DFT results

[HSE06 on r2SCAN geometries] InGaZnO4 (amorphous, low density, 5.53 g/cm³), Ga atom (bonded to 4 O; 3.25 Å from the defect) at interstitial H (charge -1; as H on metal; nearest metals In at 1.8 Å, In at 2.3 Å, Ga at 3.2 Å, Zn at 3.5 Å and Ga at 3.5 Å) (remark: such values missed their lab check; a learned potential made the glass; usually not the lowest form at this charge): quadrupole coupling C_Q of ⁷¹Ga = -12.8 MHz